DFT results

| Formula | Space group | Functional | Enthalpy of mixing ΔH_mix from the C2/c end members Al2Ge2O7 and Ga2Ge2O7 [meV atom⁻¹] |
|---|---|---|---|
| AlGaGe2O7 | Cc | PBEsol | 1.113 |